First-principles data

crystal, space group, system, theory, electron work function [eV]
MgTi2C, R-3m, "(11-20) surface, 4.6 Å film", r²SCAN+D3(BJ), 3.35